First-principles data

| Crystal | System | Theory | Remark | Total electron impact ionisation cross-section at 8 eV [Å²] | Total electron impact ionisation cross-section at 10 eV [Å²] | Total electron impact ionisation cross-section at 12 eV [Å²] | Total electron impact ionisation cross-section at 15 eV [Å²] | Total electron impact ionisation cross-section at 20 eV [Å²] | Total electron impact ionisation cross-section at 30 eV [Å²] |
|---|---|---|---|---|---|---|---|---|---|
| gaseous Nb(NtBu)Br | name: bromo(tert-butylimido)niobium | binary-encounter-Bethe (BEB) theory on Hartree-Fock orbitals with an ωB97M-V threshold | not checked against measurements; Hartree-Fock's electronic state may differ from DFT's | 0.186 | 0.634 | 1.64 | 4.22 | 9.13 | 15.6 |
| gaseous Al(EtCp)Me | name: (ethylcyclopentadienyl)(methyl)aluminium | binary-encounter-Bethe (BEB) theory on Hartree-Fock orbitals with an ωB97M-V threshold | not checked against measurements | 0.684 | 1.52 | 2.73 | 4.83 | 9.52 | 16.3 |
| gaseous W(OMe)2 | name: dimethoxotungsten | binary-encounter-Bethe (BEB) theory on Hartree-Fock orbitals with an ωB97M-V threshold | not checked against measurements; Hartree-Fock's electronic state may differ from DFT's; a ground state's spin is unsure | 0.281 | 0.897 | 1.69 | 3.14 | 5.74 | 9.74 |
| gaseous Rh(EtCp)(C2H4)2 | name: (ethylcyclopentadienyl)bis(ethylene)rhodium | binary-encounter-Bethe (BEB) theory on Hartree-Fock orbitals with an ωB97M-V threshold | not checked against measurements; Hartree-Fock's electronic state may differ from DFT's | 0.204 | 0.912 | 2.25 | 5.20 | 11.7 | 21.6 |
| gaseous AlMeCl | name: chloro(methyl)aluminium | binary-encounter-Bethe (BEB) theory on Hartree-Fock orbitals with an ωB97M-V threshold | not checked against measurements | 0.0548 | 0.439 | 0.796 | 1.93 | 4.36 | 7.28 |
| gaseous WCp | name: (cyclopentadienyl)tungsten | binary-encounter-Bethe (BEB) theory on Hartree-Fock orbitals with an ωB97M-V threshold | not checked against measurements; Hartree-Fock's electronic state may differ from DFT's; a ground state's spin is unsure; a structure keeps a stray imaginary mode | 1.12 | 2.38 | 4.04 | 6.17 | 9.61 | 14.2 |
| gaseous Ru(allyl)I(CO)2 | name: (allyl)dicarbonyliodoruthenium | binary-encounter-Bethe (BEB) theory on Hartree-Fock orbitals with an ωB97M-V threshold | not checked against measurements; Hartree-Fock's electronic state may differ from DFT's | 0.00943 | 0.930 | 2.38 | 4.90 | 8.99 | 15.5 |
| gaseous ZnEt(NMe2) | name: (dimethylamido)(ethyl)zinc | binary-encounter-Bethe (BEB) theory on Hartree-Fock orbitals with an ωB97M-V threshold | not checked against measurements | 0.105 | 0.541 | 1.18 | 2.61 | 6.03 | 11.1 |
| gaseous La(iPrCp)2 | name: bis(isopropylcyclopentadienyl)lanthanum | binary-encounter-Bethe (BEB) theory on Hartree-Fock orbitals with an ωB97M-V threshold | not checked against measurements; Hartree-Fock's electronic state may differ from DFT's | 3.36 | 5.34 | 7.51 | 11.0 | 19.1 | 31.0 |